HSEsol predicts that cubic MnRh2O4 (space group Fd-3m, #227) (remark: not the ground state) has a largest spin moment on one atom of 4.056 μB.

LDA predicts that a freestanding sheet of rhombohedral CrBr3 (layer count 1) has a largest spin moment on one atom of 2.747 μB.

HSEsol predicts that a Ta atom occupying a Zr lattice site (site 1 of 2) in tetragonal ordered Hf0.25Zr0.75O2 (space group I-42m, #121) (1/12 substitution) (remark: doubtful: differences from other cells or methods may come from unequal k-meshes, smearings or other settings) has a largest spin moment on one atom of 0.384 μB.

PBE gives a neutral Hf vacancy (site 2 of 2) in SnGeHf2O8 (space group Cmm2) (24-atom cell) a largest spin moment on one atom of 0.457 μB.

rVV10 gives rhombohedral ordered Ge0.5Si0.5CrTe3 (space group R3, #146) a largest spin moment on one atom of 2.997 μB.

r²SCAN predicts that a neutral Sb interstitial in SbPbBiO6 (space group P312) (27-atom cell) has a largest spin moment on one atom of 0.071 μB.

RPBE predicts that orthorhombic perovskite LaCrO3 (remark: not the ground state) has a largest spin moment on one atom of 2.597 μB. Measurements on it find an ordered moment of 2.45 μB (for Cr, 4.2 K).

PBE gives a neutral In vacancy in Y3InN4 (space group R-3m) (under +1.2% of biaxial strain in the (0001) plane ({111} on the underlying cubic axes), 32-atom cell) a largest spin moment on one atom of 0.123 μB.

r²SCAN gives O3-KCrS2 (11-20) (7.2 Å slab) a largest spin moment on one atom of 3.164 μB.

PBE predicts that monoclinic CuCrHfSe4 (space group P2/m, #10) has a largest spin moment on one atom of 3.249 μB.

PBEsol gives a Ta atom occupying a Hf lattice site (site 1 of 2) in orthorhombic ordered Hf0.75Zr0.25O2 (space group Amm2, #38) (1/6 substitution) (remark: doubtful: two programs disagree under PBEsol) a largest spin moment on one atom of 0.607 μB.

AM05 gives a neutral Al vacancy defect (site 3 of 4) in triclinic ordered In0.2Al0.8Sb (space group P1, #1) (supercell size: 30 atoms) a largest spin moment on one atom of 0.174 μB.

PBEsol predicts that the (010) surface of CrF2 (space group P21/c) (11.6 Å film) has a largest spin moment on one atom of 3.070 μB.

PBEsol gives orthorhombic MnCoF4 (100) (space group Cmmm, #65) (10.1 Å slab) (remark: not the ground state) a largest spin moment on one atom of 4.154 μB.

PBEsol gives a Sn atom occupying a Ta lattice site (site 1 of 2) in rhombohedral LiAgTa2O6 (space group R3, #146) (1/8 substitution) a largest spin moment on one atom of 0.154 μB.

PBE gives rhombohedral CrFeO3 (space group R-3, #148) a largest spin moment on one atom of 3.506 μB.